Simulation summary

* H2MnO2 (C2/m), Cu-on-Mn substitution, 1 out of 6: LAK theoretical widest gap near the Fermi level 1.265 eV, theoretical gap between filled and empty levels 0.223 eV